Calculated properties

Calculations on ordered Cd0.6Zn0.4S (space group #44) with DFT (r2SCAN) yield an atomic volume of 22.9 A^3/atom.

Calculations on the (100) facet of MgAc2O4 (space group #139) (t_film = 9.8 Å) with DFT (r2SCAN) yield a γ_surf of 1.24 J/m^2.

Calculations on Be substituting for Al in MnAl (space group Pm-3m) (1 in 16) with DFT (PBEsol) yield a density of states N(E) averaged over approximately E_F ± 0.4 eV of 0.923 states/eV per atom, a spin polarisation of the electronic states near the Fermi level of -74.47 %, a total spin magnetic moment of the cell of 30.23 μB and a highest spin moment of any atom of 2.051 μB.

With DFT (LDA), we obtain for a neutral vacant Ru site (Va_Ru) (site 4 of 4) in TaNbRu4Rh2 (space group #25) (32-atom host supercell) a density of states N(E) averaged over approximately E_F ± 0.4 eV of 0.966 states/eV per atom.

Calculations on Ca2HgI4 (space group #166) with r²SCAN+rVV10 yield a direction-averaged hole mass m_h (harmonic mean) of 4.727 mₑ.

With DFT (LDA), we obtain for Hf6Re2WPt3 (space group #65) a density of states N(E) averaged over approximately E_F ± 0.4 eV of 0.544 states/eV per atom.

With BEEF-vdW, we obtain for a neutral Al-on-Mg antisite (site 3 of 3) in Mg3GaAlN4 (space group Cc) (36-atom cell, from the pure elements) (remark: doubtful: it includes the strain energy of another functional's geometry) an energy of formation of 1.87 eV.

With DFT (PBEsol), we obtain for substitutional Br on the I site (Br_I) in a sheet of ThNI (with 25% bromine) an ionization potential (IP) of 5.85 eV.

Calculations on Mg2ZnS2Se (space group Cmc21) with DFT (r2SCAN) yield an electron band mass of 0.23 mₑ.

With DFT (PBEsol), we obtain for a neutral native Ag interstitial (Ag_i) in SrAg7Zn5 (space group #5) (26-atom host supercell) a density of states N(E) averaged over approximately E_F ± 0.4 eV of 0.316 states/eV per atom.

Calculations on Fe5Al6 (space group #71) with DFT (PBEsol) yield an atomic volume of 12.5 A^3/atom.

Calculations on substitutional Bi on the Sb site (Bi_Sb) in Hf4AlC2Sb (space group #187) (1 in every 4 substituted) with mBEEF yield a density of states N(E) averaged over approximately E_F ± 0.4 eV of 0.357 states/eV per atom.

Calculations on a neutral Co-on-Ir antisite defect (Co_Ir) in Ta4IrCo (space group #124) (supercell size: 24 atoms, reference: pure elements) with DFT (r2SCAN) yield an energy of formation of 0.70 eV.

With HSE12, we obtain for TiNbSi (space group #46) (remark: doubtful: it includes the strain energy of another functional's geometry) a mixing enthalpy with respect to I4/mcm Ti2Si and I4/mcm Nb2Si of -23.87 meV per atom.

Calculations on the (100) facet of Co4Ni5 (space group #139) (t_film = 11.0 Å) with hybrid DFT (HSE06) (remark: doubtful) yield a work function of 4.31 eV.

With DFT (PBEsol), we obtain for Co4Pt5Zn (space group #123) a density of states N(E) averaged over approximately E_F ± 0.4 eV of 1.032 states/eV per atom, a spin polarisation of the electronic states near the Fermi level of -55.88 %, a Voigt–Reuss–Hill shear modulus of 109.3 GPa, a Hill Young's modulus E_H of 284.6 GPa, a C11 of 441.8 GPa and a C12 of 108.5 GPa.

Calculations on Bi substituting for Ti in Mg2TiO4 (space group Pbam) (1 in 4) with DFT (PBEsol) (remark: doubtful) yield a total spin magnetic moment of the cell of 0.500 μB and a highest spin moment of any atom of 0.077 μB.

Calculations on the (001) facet of AuCu2 (space group #141) (t_film = 11.5 Å) with r²SCAN+rVV10+SOC yield a γ_surf of 1.52 J/m^2.

With DFT (PBEsol), we obtain for substitutional Nb on the Ti site (Nb_Ti) in TiCo4Au (space group #216) (1 in every 4 substituted) (remark: doubtful) a substitutional energy of 0.41 eV.

With DFT (PBEsol), we obtain for MnPbTeO6 (space group #149) (remark: not the ground state) an enthalpy of formation of -1.39 eV/atom.

Calculations on substitutional Se on the S site (Se_S) in KNaS (space group #62) (1 in every 8 substituted) with hybrid DFT (HSE06) yield a substitutional energy of -0.06 eV.

With DFT (r2SCAN), we obtain for Co substituting for Pt in CaPtIn5 (space group P4/mmm) (1 in 4) a density of states N(E) averaged over approximately E_F ± 0.4 eV of 0.336 states/eV per atom.

With hybrid DFT (HSE06), we obtain for substitutional Ti on the In site (Ti_In) in TiAl3-type Pd3In (1 in every 8 substituted) a density of states N(E) averaged over approximately E_F ± 0.4 eV of 0.297 states/eV per atom.

With DFT (r2SCAN), we obtain for a neutral vacant Sn site (Va_Sn) (12-fold site) in Y2Sn3Sb (space group #141) (supercell size: 24 atoms, reference: pure elements) an energy of formation of 1.44 eV.